{"compound": "BAs", "space_group": "F-43m, No. 216", "system": "γ-line for a rigid shift of 1/6[11-2] on the (111) plane, glide set, 3% compressive strain normal to the slip plane, including the work done against the constant normal stress", "method": "LDA on r2SCAN geometries", "remark": "not checked against measurements", "γus (normal relaxation only) [mJ/m²]": 2668, "generalized stacking fault energy (GSFE) at the end of the slip path, relaxed only normal to the fault plane [mJ/m²]": 88.6}
{"compound": "densified amorphous SiO2", "system": "one Cl2 molecule, at one cell's bottleneck, in a ring of 9 Si and 9 O atoms, centred 1.96 Å from the nearest atom of the undisturbed glass, closest contact Cl to O 2.59 Å", "method": "r2SCAN+rVV10", "remark": "the glass is a bond-switching model; for the intact gas, which may also react with the glass", "hop length [Å]": 4.1, "largest shift in position of a glass atom from before to after the hop [Å]": 0.7, "single-jump Ea from the less stable side (coarser settings) [eV]": 1.21, "single-hop migration barrier from the deeper site (coarser settings) [eV]": 2.59}
{"compound": "Si", "system": "substitutional gallium dopant neighboring a fluorine interstitial defect, global-minimum configuration found for each charge state", "method": "DD-r2SCAN", "Ω_rel at q = 0 [Å³]": 16.4, "(dE_f/dε_∥)_min over orientations, (001) biaxial strain, tension positive, q = 0 [meV/%]": -133, "maximum dE_f/dε over defect orientations for biaxial tensile strain in the (001) plane, charge state 0 [meV/%]": -125, "strain derivative of the defect formation energy for uniaxial stress along [110] (tensile strain positive), charge state 0, minimum over defect orientations [meV/%]": -105, "highest slope of formation energy vs. tensile strain among defect orientations, uniaxial stress along [110], charge 0 [meV/%]": -19}
{"compound": "B-doped wurtzite GaN with B on 4.17% of cation sites", "system": "film orientation (0001), +1% biaxial strain, Ga46B2N48 simulation cell, one quasi-random structure", "method": "r2SCAN+rVV10", "remark": "not checked against measurements", "a [Å]": 3.182, "lattice parameter c [Å]": 5.109}
{"compound": "the reaction CH3N(CH3)CH2CHN(CH3)CH3* → CH3N(CH3)CH2CN(CH3)CH3* + H* on Al/Ni-terminated NiAl(110)", "method": "RPBE//rev-vdW-DF2", "barrier height from the adsorbed reactant to the transition state [eV]": 1.06}
{"compound": "AlOF in amorphous form", "system": "reaction Al* + 3 F* + Hhfac(g) → Al vacancy + AlF2(hfac)(g) + HF(g) at a top Al atom (originally bonded to 4 F and 2 O), rebuilt surface geometry, in-plane cell area 1.39 nm²", "method": "ωB97M-V//r2SCAN+rVV10", "remark": "r2SCAN+rVV10 missed its lab check on which materials etch; one site of one small amorphous model", "overall reaction energy, normalized per atom removed [eV]": 4.47}
{"compound": "amorphous Al2O3 with 7.2 OH/nm²", "system": "MoCl5 adsorbed on a full inhibitor layer of butylphosphonic acid (bound by BuPO3H2 + OH* → PC4H10O3* + H2O; 5.4 per nm²), 1.11 nm² supercell, gas pressure 10 Pa", "method": "transition-state theory on optB88-vdW//r2SCAN+rVV10", "remark": "not checked against measurements; one patch of a glass that a learned potential made; the reference layer relaxed to a lower form; the slab has a lower form; with estimated vibrations", "log₁₀ of the equilibrium fractional surface coverage of the undissociated molecule at 400 °C, reactions excluded": -8.4}
{"compound": "W(110) (clean surface)", "system": "tetraisopropoxohafnium adsorbed, 1.48 nm² supercell, gas pressure 10 Pa", "method": "transition-state theory on optB88-vdW//r2SCAN+rVV10", "remark": "not checked against measurements", "log₁₀ of the equilibrium fractional surface coverage of the undissociated molecule at 250 °C, reactions excluded": 0.0}
{"compound": "MoSi2", "space_group": "I4/mmm, No. 139", "system": "vacancy-mediated copper diffusion, on the Mo sublattice, in a pair with one Mo vacancy", "method": "PBEsol on r2SCAN geometries", "remark": "not checked against measurements; may not be converged with the cell's size", "vacancy–solute binding energy, positive for attraction [eV]": 0.25}
{"compound": "Si0.5Ge0.5(100)-(2×1), with one H on each dimer atom", "system": "butanethiol adsorbed, 1.22 nm² cell, gas at 10 Pa", "method": "transition-state theory on r2SCAN+rVV10", "remark": "not checked against measurements; one random arrangement of the alloy", "log₁₀ of the equilibrium fractional surface coverage of the undissociated molecule at 250 °C, reactions excluded": -9.5}
{"compound": "dissociation step *COH → *OH + *C on the (0001) facet of Ru", "method": "rev-vdW-DF2", "remark": "not checked against measurements", "ΔE of reaction with adsorbates at infinite separation [eV]": -0.27}
{"compound": "4H-SiC", "system": "substitutional boron on the carbon site neighboring substitutional phosphorus on the carbon site, global-minimum configuration found for each charge state", "method": "HSE", "remark": "not checked against measurements", "Ω_rel at q = 0 [Å³]": 16.6, "slope of the defect formation energy versus biaxial strain in the (001) plane (tensile positive) for charge state 0 [meV/%]": -441, "strain derivative of the defect formation energy for uniaxial stress along [100] (tensile strain positive), charge state 0, minimum over defect orientations [meV/%]": -177, "highest slope of formation energy vs. tensile strain among defect orientations, uniaxial stress along [100], charge 0 [meV/%]": -173}
{"compound": "the gas-phase dissociative ionization e⁻ + WO(OMe) → W(OMe) + O⁺ + 2 e⁻", "method": "r2SCAN-D4//ωB97X-D3(BJ)", "remark": "not checked against measurements; a ground state's spin is unsure", "thermochemical onset at 0 K [eV]": 21.84}
{"compound": "O vacancy near the interface of SiO2 on the polar faces of 4H-SiC", "system": "C-face (000-1) 4H-SiC/a-SiO2 interface 2, site 5.3 Å into the SiO2, bonded to 2 Si", "method": "HSE", "remark": "one site in one model", "net spin magnetic moment in charge state 0 [Bohr magnetons]": 0.00, "minimum Si–Si distance across the vacancy (q = 0) [Å]": 2.42}
{"compound": "gaseous ReOCl⁻", "system": "doublet, anion of: chlorooxorhenium", "method": "ωB97X-D3(BJ)", "ZPVE [eV]": 0.086}
{"compound": "first intermediate in the aqueous cleavage of the Si-O bond of Si(OH)2-O in the ring Si(OH)2O(SiH2O)4 (a cluster model of SiO2) by HF with H3O⁺", "system": "3 further explicit waters, etchant at 1 mol/L, its parts already together, associative path; at this point: adduct", "method": "ωB97M-V/SMD//B3LYP-D4", "WBI of the Si–O bond to the leaving group": 0.52, "IAO charge on the central Si atom [e]": 1.91, "charge of the departing O atom in the intrinsic atomic orbital basis [e]": -0.99, "Si-F Wiberg bond order (new bond)": 0.49}